RuCu3Si3 [P63/mmc]; r2SCAN meta-GGA; volume 14.2 Å³/atom